Simulation summary

Task: estimate the RPBE result for sigma-5 (210)[001] symmetric tilt grain boundary in fcc Cu with Pd impurity (solute coverage of one atom per 0.86 nm²) (remark: the same calculation in r2SCAN missed its lab check).
Answer: solute binding energy at the most stable site relative to a substitutional site in bulk Cu, negative if bound -0.25 eV